First-principles data

Compound; Symmetry; Case; Functional; Remark; Result
WMoSSe3; Pmn21; -; r2SCAN+D3(BJ); -; "mh* (harmonic average over directions) 0.858 m_0; Voigt–Reuss–Hill shear modulus 38.64 GPa; aggregate Young's modulus Y (VRH) 93.63 GPa; Poisson's ratio from the Hill-averaged bulk and shear moduli 0.212"
rhombohedral GeSe; -; -; rev-vdW-DF2; doubtful; mh* (harmonic average over directions) 0.197 m_0
PbZnPF; #129; -; PBE; doubtful: the gap is so narrow that the bands may be inverted; mh* (harmonic average over directions) 0.610 m_0
Bi2Cl5F; #139; -; GLLB-SC; -; mh* (harmonic average over directions) 0.168 m_0
Bi4O4I3Br; Pm; -; PBEsol; -; "mh* (harmonic average over directions) 0.760 m_0; highest Gamma-point phonon wavenumber of the calculated cell 478.0 cm-1; formation energy referenced to the Pnma phases of BiOBr and BiOI 5.679 meV per atom"
Ga5SbP3As; #1; -; optB88-vdW; -; mh* (harmonic average over directions) 0.097 m_0
ZrSnSSe3; Cm; sheet, 2 layers; PBE+D3(BJ); -; mh* (harmonic average over directions) 0.297 m_0
Cs4NaLiGa2Cl12; R3m; -; r2SCAN+D3(BJ); -; mh* (harmonic average over directions) 1.820 m_0